DFT results

- Be1 Mg4 S4 Se2 Zn1 in Amm2, orthorhombic: HSE06 (remark: doubtful: it includes the strain energy of another functional's geometry) formation energy referenced to the I4mm phases of Mg2ZnS2Se and Mg2BeS2Se 1.562 meV/atom